DFT results

compound, space group, system, method, remark, result
ordered Hf0.5Zr0.5O2, "Cmmm, #65", substitutional Na on the Hf site, DD-RSH-CAM, -, "maximum stable charge state, q_max 1 e; lower limit of the stable charge states -3 e"
amorphous SiO2 film surface with an areal OH density of 4.1/nm², -, "reaction [C4H9O3P]H* + Hf(OtBu)4 → [C4H9O3P]Hf(OtBu)3* + tBuOH (Hf(OtBu)4 = tetrakis(tert-butoxo)hafnium) at a full inhibitor layer of butylphosphonic acid (bound by BuPO3H2 + OH* → PC4H10O3* + H2O; 3.4 per nm²), A = 1.45 nm², P = 10 Pa", transition-state theory on HSE06-D3(BJ)//r²SCAN+rVV10, "not checked against measurements; from a constrained structure, not a true saddle; one patch of a glass that a learned potential made; the slab has a lower form; the top may be a constrained point on the way into the layer; with estimated vibrations", log10 of the reaction probability at 250 °C -10.5
amorphous InGaZnO4, -, "In atom (bonded to 6 O; 2.99 Å from the defect) at interstitial H (charge -1; as a hydroxyl; nearest metals Ga at 2.2 Å, Zn at 2.3 Å, Ga at 2.7 Å, Ga at 2.7 Å and In at 3.0 Å)", LAK on r²SCAN geometries, "such values missed their lab check, which had only other elements; a learned potential made the glass; metals trap two of the electrons, and in HSE06 such forms are almost never as stable as charge +1", ¹¹⁵In NQCC (C_Q) 327 MHz
N2 molecule at an interstitial site in amorphous InGaZnO with an In:Ga:Zn ratio of 1:1:2, -, "at a site next to a void, relaxing in charge state 0 to molecular N2 with one N not bonded to any metal and the other bonded to Zn at 2.49 Å, Fermi level at the CBM, relative to N2 gas", r2SCAN meta-GGA, a learned potential made the glass; not checked against measurements; without dispersion; one site in one model, defect formation energy E^f[X^q] for q = 0 1.68 eV
CsCl-type LiPd, Pm-3m, r2SCAN structure, LAK + Boltzmann transport with a constant mean free path, the same calculation in r2SCAN missed its lab check, initial slope dρ_H/dB of the ordinary Hall resistivity at 295 K (negative if electron-like) -1.56 ×10⁻¹⁰ m³/C
loss of H⁻ from SnH(OH)2 on gas-phase electron attachment to leave neutral Sn(OH)2, -, -, PBE0-D3(BJ)//ωB97X-D3(BJ), not checked against measurements, 0 K thermochemical threshold energy 0.34 eV
gas-phase reaction Te(nPr)2 → Te(nPr) + nPr, -, -, r²SCAN-D4//PBE0-D3(BJ), -, BDE_298 195.7 kJ mol⁻¹
zinc-blende Si0.5Ge0.5, "F-43m, #216", "Fe in an interstitial position, an ordered alloy, charge 0, spin 1, about Td symmetry, nucleus: Ge with 4 Si at 2.40 Å, 4.8 Å from the atom with the most spin, mean of 4 alike", DD-PBE0 on HSE06 geometries, -, Voronoi spin population of the atom 0.000 electrons
the reaction Ru(EtCp)(dmpd)* → Ru(EtCp)* + dmpd* on Ru(0001), -, "dmpd: 2,4-dimethylpentadienyl", optB88-vdW//rev-vdW-DF2, "the same calculation in rev-vdW-DF2 missed its lab check; an adsorbed state has a lower form, perhaps behind a barrier; only an estimate, as no saddle converged", "intrinsic activation energy of the surface step, from the adsorbed reactant 0.80 eV"
"hexagonal wurtzite GaN containing scandium on 16.7% of cation sites, arranged as whole columns along [0001]", -, "relaxed lattice, Ga40Sc8N48 simulation cell", DFT (PBEsol), the same calculation in r2SCAN+rVV10 missed its lab check, high-frequency relative permittivity ε_∞ perpendicular to c 6.05; out-of-plane optical dielectric constant (parallel to c) 6.19
o-HfO2, "Pca21, #29", "substitutional N on the O site, Wyckoff 4a site, coordinated by 3 Hf and 1 O, mean neighbour distance 2.21 Å", r²SCAN with HSE06 band edges, the host's gap may be too narrow; this method missed its lab check, (3+/4+) CTL above the VBM 0.79 eV; (3+/4+) CTL below the CBM 5.29 eV; (2+/3+) CTL above the VBM 1.29 eV; (2+/3+) CTL below the CBM 4.79 eV; (0/2+) CTL above the VBM 1.58 eV; (0/2+) CTL below the CBM 4.51 eV
Ti(CH2)Cl3* → TiCl3* + CH2* on the Al-terminated γ-TiAl (110) surface, -, -, harmonic transition-state theory on r²SCAN+rVV10//rev-vdW-DF2, the same calculation in rev-vdW-DF2 missed its lab check on barriers; the saddle has no imaginary mode on a rigid slab; the slab's lower magnetic state isn't used, log10 of the forward rate constant in s⁻¹ at 200 °C 9.6; log10 of the forward rate constant in s⁻¹ at 300 °C 10.2; log10 of the forward rate constant in s⁻¹ at 400 °C 10.6
amorphous AlF3, -, "reaction Al(C2H5)* + F* + Zn(C2H5)2(g) → Al(C2H5)2* + ZnF(C2H5)(g) at a top Al atom (originally bonded to 5 F), 1.39 nm² cell", rev-vdW-DF2//r²SCAN+rVV10, not checked against measurements; a state may be metastable; one site of one small amorphous model, reaction energy of the ligand's uptake 1.69 eV
wurtzite BeO, "P63mc, #186", substitutional Sb on the Be site, r²SCAN with HSE06 band edges, not converged with the cell's size; an unsure finite-size correction; a charge may not be stable; the host's gap may be too narrow, (4−/3−) CTL above the VBM 8.98 eV; (4−/3−) CTL below the CBM 0.58 eV; (5−/4−) CTL above the VBM 9.19 eV; (5−/4−) CTL below the CBM 0.38 eV
polar orthorhombic Hf0.5Zr0.5O2 with Ge substituting for 6.25% of the cations, -, "(001)-oriented film at -2% biaxial strain, single Hf15Zr15Ge2O64 special quasirandom structure", DFT (PBEsol), not checked against measurements, "average clamped static dielectric constant 23.2; static relative permittivity ε_r along the film normal at constant strain 25.8; mean electronic dielectric constant 5.31; ε_aa(0) at fixed strain, a being the long axis 19.4; ε_b at fixed strain (static) 24.3; static dielectric constant parallel to the polarization axis c at constant strain 25.8"
8-formula-unit SrHfO3 perovskite supercell with 1 Nb substituted for Hf and 1 N for O, -, "lowest-energy config. found, stress = 0, SG P1, pseudocubic a ≤ b ≤ c", DFT (PBEsol), "the same calculation in r2SCAN+rVV10 missed its lab check; the cell is polar, so this may be a frozen ferroelectric's response", soft-mode frequency (E ∥ a) 126 cm-1; soft-mode wavenumber along b 187 cm-1; frequency of the c-polarised soft phonon 237 cm-1; soft-mode dielectric strength normalised to the sum over all polar phonons (E ∥ a) 0.14; soft-mode fraction of the ionic dielectric constant along b 0.12; relative weight of the soft mode in the phonon part of the permittivity (E ∥ c) 0.08
filled skutterudite SrRu4Sb12, -, structure optimized with r2SCAN, HSE06 hybrid DFT, -, ballistic conductance per unit area across the (001) plane 0.113 ×10¹⁵ S/m²; ballistic conductance per unit area across the (110) plane 0.117 ×10¹⁵ S/m²; ballistic conductance per unit area across the (111) plane 0.118 ×10¹⁵ S/m²
amorphous Al2O3 film surface with an areal OH density of 7.2/nm², -, "reaction OH* + HCOOH → O2CH* + H2O, A = 1.11 nm², P = 10 Pa", transition-state theory on rev-vdW-DF2//r²SCAN+rVV10, this method missed its lab check on sticking probabilities; includes a surface proton's move; one patch of a glass that a learned potential made; other bonds change too; the slab has a lower form; with estimated vibrations, "common logarithm of the net per-site reaction rate in s⁻¹ at 150 °C, competition from other reactions ignored 3.4; common logarithm of the net per-site reaction rate in s⁻¹ at 250 °C, competition from other reactions ignored 3.5; common logarithm of the net per-site reaction rate in s⁻¹ at 350 °C, competition from other reactions ignored 3.4; common logarithm of the net per-site reaction rate in s⁻¹ at 450 °C, competition from other reactions ignored 3.4"
Br/TaSi2(10-12) adlayer system with atomic Br on the Si termination, -, simulation cell of 1.53 nm² in the surface plane, rev-vdW-DF2, the surface itself rearranges, work function at a coverage of 7.9 per nm² 5.26 eV; mean Bader charge per adsorbate at 7.9 per nm² -0.55 e; work function at a coverage of 9.2 per nm² 5.21 eV; mean Bader charge per adsorbate at 9.2 per nm² -0.55 e
cyclo-CH2CH2CH2CHCH adsorbed on the Ni/Si-terminated NiSi(111) surface, -, -, rev-vdW-DF2, this method missed its lab check, adsorption energy (negative values indicate binding) -1.73 eV; reaction energy of formation from gaseous CH4 and gaseous H2 3.08 eV
"Ni–I pair (neutral atoms, isolated)", -, "lowest-energy electronic solution found, classical scattering integral over the repulsive part of the pair potential, energy as E_CM", scalar-relativistic ωB97M-V, not checked against measurements, transport cross section at 100 eV 4.33 Å²; transport cross section at 300 eV 2.79 Å²; transport cross section at 1000 eV 1.55 Å²; transport cross section at 3000 eV 0.818 Å²
bare Cu(111) surface, -, "RuO4 adsorbed on a full inhibitor layer of hexafluoroacetylacetone (enol) (bound by Hhfac → C5HO2F6* + ½ H2; 2.7 per nm²), lateral cell area: 1.48 nm²", transition-state theory on rev-vdW-DF2//r²SCAN+rVV10, "not checked against measurements; the inhibitors move aside, over an unknown barrier; with estimated vibrations", Arrhenius parameter E_a of molecular desorption at 250 °C 2.45 eV; log10 of the first-order rate constant for molecular desorption in s⁻¹ at 150 °C -12.2; log10 of the first-order rate constant for molecular desorption in s⁻¹ at 250 °C -6.6; log10 of the first-order rate constant for molecular desorption in s⁻¹ at 350 °C -2.8
"AlN (wurtzite), Sb content 4.17% of cation sites", -, "zero stress, one Al46Sb2N48 special quasirandom structure (SQS)", DFT (PBEsol), the same calculation in r2SCAN+rVV10 missed its lab check, high-frequency relative permittivity ε_∞ perpendicular to c 4.96; out-of-plane optical dielectric constant (parallel to c) 5.21
half-Heusler HfRuSb, -, structure optimized with r2SCAN, r²SCAN + Boltzmann transport with a constant relaxation time, this method missed its lab check on Hall coefficients for a constant mean free path, initial slope dρ_H/dB of the ordinary Hall resistivity at 295 K (negative if electron-like) 2.45 ×10⁻¹⁰ m³/C
V_O near the a-Al2O3/a-InGaZnO4 interface, -, "a-InGaZnO4 side, 1.5 Å from interface 1, local coordination 1 Ga + 2 In", HSE06 hybrid DFT, one site in one model; the carrier is trapped on other atoms nearby, "net spin moment, q = 0 0.00 μ_B; shortest Ga-In internuclear distance across the vacancy with the defect in charge state 0 3.98 Å"
the second intermediate in the aqueous cleavage of the Si-O bond of SiF3-OB(OH)2 (a cluster model of borosilicate glass) by F⁻, -, "3 further explicit waters, etchant at 1 mol/L, associative path; at this point: adduct", B3LYP-D4/C-PCM, -, Si–O(leaving group) distance 1.724 Å
TiN(100) surface without adsorbates, -, "recoil ejection of N from the surface, kick 25° from the outward normal at a random open azimuth to the N atom, which has 5 N-Ti bonds to the surface and is outermost, 0.71 nm² cell at 0 K, one trajectory after a recoil of 11.89 eV", r²SCAN molecular dynamics, -, atomic-sphere magnetic moment of the N at t = 53.1 fs 1.71 μ_B; atomic-sphere magnetic moment of the N at t = 69.18 fs 1.80 μ_B
"H atom transfer from adsorbed CH3NH2 to the Al-terminated θ-CuAl2(001) surface, leaving CH2NH2*", -, -, RPBE//rev-vdW-DF2, not checked against measurements, reaction energy with each species adsorbed separately 0.36 eV
the Σ17 (334)[1-10] symmetric tilt grain boundary in fcc Ag, -, -, DFT (PBEsol), the same calculation in r2SCAN missed its lab check; a lower structure may exist; may depend on the cell's size, σ_GB (grain boundary energy) 0.407 J/m2
the reaction CH2C* → CHC* + H* on Mo(110), -, -, RPBE//rev-vdW-DF2, the saddle is mainly another motion than the bond's breaking, "intrinsic activation energy of the surface step, from the adsorbed reactant 0.14 eV"
gas-phase reaction Hf(NiPr2)(OMe)3 → HfH(OMe)3 + iPrN=CMe2, -, -, ωB97M(2)//PBE0-D3(BJ), not checked against measurements; the saddle lies below the separated products, "H_TS − H_reactants at 298 K, single step 162.2 kJ mol⁻¹"
free-standing (001) slab of polar orthorhombic (Pca21) Hf0.5Zr0.5O2 with 6 cation layers, -, "polar axis c, Hf and Zr in alternate planes, 1×2 cell, with 2 × (OH⁻ added on the positive face and H⁺ added on the negative face), doped with 2 Y for Hf and 1 O vacancy per 53 Å² cell, dopants in the outermost cation layer at the polarization's positive face", r²SCAN+rVV10, not checked against measurements; includes a lasting rearrangement of the host, ⟨ECoN⟩ of Y 5.8; average Y bond length 2.289 Å; ⟨q_Bader⟩ of Y 2.25 e; nearest-neighbor Y–Y distance 3.68 Å; smallest separation between yttrium and a vacant oxygen site 1.91 Å; average change in bond vectors far from the dopants 0.01 Å